{"formula": "amorphous Ga-Zn oxide (Ga:Zn = 1:5)", "case": "O atom (bonded to 4 Zn; 2.58 Å from the defect) at interstitial H (charge -1; as a hydroxyl; nearest metals Zn at 2.4 Å, Zn at 2.5 Å, Zn at 2.6 Å, Zn at 2.6 Å and Zn at 2.8 Å)", "xc": "LAK on r2SCAN geometries", "remark": "such values missed their lab check; a learned potential made the glass; it may ionize in a larger cell; metals trap two of the electrons, and in HSE06 such forms are almost never as stable as charge +1; includes a lasting rearrangement of the glass", "electric quadrupole coupling constant C_Q of the O-17 nucleus [MHz]": 1.54}